Within DFT-HSE06, the (010) face of lithium orthoniobate (Li3NbO4) in Pmn2_1 (11.2 Å film) is found to have an electron affinity of 0.88 eV.
The (010) face of Ca3Zn2As4 in C2/m (4.1 Å film) was studied in DFT-HSE06, where its electron affinity equals 2.83 eV.
An Al_B center in a sheet of AgBSe2 (1 in 8) was studied in HISS (remark: doubtful), where its electron affinity equals 3.54 eV.
Within DFT-HSE06, the (11-20) surface of Rb3OI in P63/mmc (15.4 Å film) is found to have an electron affinity of 0.94 eV.